Computed values

compound	functional	formation energy [eV per atom]	lab value
hexagonal hafnium diboride	hybrid DFT (HSE06)	-1.09	formation enthalpy = -80 kcal/mol (298 K)